## Sc3Pt2In [P4/mmm]
r2SCAN results
bulk modulus B: 106 GPa

## LiCdPSe4 [I-4]
r2SCAN+rVV10 results
formation energy from the elements: -0.57 eV atom⁻¹

## GdInCl6 [C2]
HSE06 results
computed minimum vertical gap between the valence and conduction bands: 4.90 eV

## Rh5Sn [Cmmm]
r2SCAN results
unscreened plasma frequency: 4.42 eV
√⟨v_F²⟩: 3.09 ×10⁵ m/s
ρλ: 8.52 ×10⁻¹⁶ Ω m²
minimum plasma energy ħω_p: 3.37 eV
ħω_p (max): 4.94 eV
resistivity–mean free path product along the best axis: 6.98 ×10⁻¹⁶ Ω m²

## Na9U3Si4O20F2 [P2/m]
r2SCAN+U results
fully spin-polarised energy range at the top of the valence band: 1.48 eV
conduction band edge splitting ΔE_c between spin channels: 0.00 eV

## Sr3Hf2TiO9 [P-3m1]
r2SCAN results
effective mass of conduction electrons within the a–b plane: 0.88 mₑ
m_e*[001]: 0.92 mₑ

## Y3Mg2AgAu2In [Amm2]
r2SCAN results
shear modulus G: 31.5 GPa
elastic modulus: 83.1 GPa
Poisson's ratio: 0.32
volumetric mass density: 7.53 g/cm³
B: 77.2 GPa
universal elastic anisotropy index: 1.0

## MgTe2F10 [Ibam]
HSE06 results
computed energy band gap: 6.70 eV

## La2BiCuSe5 [Cmc21]
r2SCAN+rVV10 results
d_NN(Cu–Se): 2.40 angstrom
d_NN(Bi–Se): 2.79 angstrom
d_NN(La–Se): 3.01 angstrom

## Hf5MnSb2 [I4/mcm]
r2SCAN results
ρλ along the worst axis: 29.0 ×10⁻¹⁶ Ω m²
spin polarization P of the electric current: -40 %

## Cs3MnS3 [Cmce]
r2SCAN+rVV10 results
highest spin moment in any atom-centred sphere: 3.36 μB
energy change from the most favourable altermagnetic order to the most favourable competing order: -168 meV per magnetic atom

## Ta6W2Mo [C2/m]
r2SCAN results
average partial charge on tantalum by Bader partitioning: 0.28 e
average partial charge on tungsten by Bader partitioning: -0.70 e
average partial charge on molybdenum by Bader partitioning: -0.28 e